- OH-terminated wz-CoO(0001), 5.7 bridge-bonded OH per nm², a model for cobalt's native oxide, reaction Ru(tmm)(CO)3 → C7H5O3Ru* + H* (by C-H scission, and then H2O leaves to the gas; Ru(tmm)(CO)3 = tricarbonyl(trimethylenemethane)ruthenium) at a full inhibitor layer of acetylacetone (enol) (bound by Hacac + OH* → C5H7O2* + H2O; 2.8 per nm²), less one molecule per cell,, at a gas pressure of 10 Pa, in a 1.40 nm² simulation cell: transition-state theory on rev-vdW-DF2//r²SCAN+rVV10 (remark: not checked against measurements; other bonds change too; this method nearly closes the oxide's gap; with estimated vibrations) Arrhenius desorption energy E_des of the gaseous product, T = 250 °C 0.67 eV, log10 of the first-order rate constant for desorption of the gaseous product in s⁻¹ at 250 °C 10.3
- bare cubic TaN(100), distorted, F atom (bonded to C; one of 6 alike) of intact adsorbed hexafluoroacetylacetone (enol), coverage 0.65 per nm²: r²SCAN on r²SCAN+rVV10 geometries (remark: the thin slab distorts; the surface is metastable, as it has a lower form) Q_Bader of F (ground state) -0.67 e, final-state Bader charge of F, including the core-hole charge 0.03 e, Bader electron gain ΔN of the adsorbate in response to core ionization (overestimates the transferred charge) 0.41, initial-state ΔBE(F 1s) range across like atoms (max − min) 0.53 eV
- GaN, Sb dopant on a N site (SbN), in the q = 0 charge state: r²SCAN q_Bader(Ga) averaged over 4 atoms 2.4 Å from the defect center 1.33 e, Bader atomic charge at a single Ga site (distance to defect centre: 3.2 Å) 1.62 e, q_Bader(N) averaged over 9 atoms 3.3 Å from the defect center -1.60 e, Bader atomic charge at a single N site (distance to defect centre: 3.4 Å) -1.60 e, Bader atomic charge at a single N site (distance to defect centre: 5.1 Å) -1.63 e
- C solute in an interstitial site of the asymmetric Σ17 (61.9°) (1 -5 5)/(-7 -1 1) grain boundary of bcc Mo, ML-potential energy ranking 2 of 64 (1 = lowest energy), solute loading 0.71 atoms per nm²: r²SCAN (remark: not checked against measurements) E_seg relative to the most stable site in bulk Mo (negative if bound) -2.04 eV